α-In2Se3-type monolayer Ga2Se2Te (Se-Ga-Se-Ga-Te, bottom to top), reversed state with the fourfold cation uppermost, in-plane lattice held at the polar value, polar state having the fourfold cation beneath by HSE06 on r2SCAN+rVV10 geometries (remark: not checked against measurements) -> E − E_polar 30.50 meV per 5-atom cell, vacuum-to-vacuum electrostatic potential step (top minus bottom) 1.500 V
Ga2SeTe2 quintuple layer of α-In2Se3 type (Te-Ga-Te-Ga-Se from the top), reversed state with the fourfold cation uppermost, in-plane lattice held at the polar value, polar state having the fourfold cation beneath by DFT (r2SCAN) (remark: not checked against measurements; the gap closes away from the polar form, so it's sensitive to the k-mesh; the polar form is unstable) -> E − E_polar 25.60 meV per 5-atom cell
α-In2Se3-structured In2Te3 single layer, in a form that is polar, but stacked as AbBaC, on the polar form's lattice by DFT (PBEsol) (remark: not checked against measurements; the gap closes away from the polar form, so it's sensitive to the k-mesh) -> E − E_polar 14.49 meV per 5-atom cell
In2SeTe2 quintuple layer of α-In2Se3 type (Te-In-Te-In-Se from the top), E(reversed) − E(polar, fourfold metal below), reversed form on its own relaxed lattice by DFT (r2SCAN) (remark: not checked against measurements; rough, as the gap is nearly or fully closed) -> E − E_polar 10.60 meV per 5-atom cell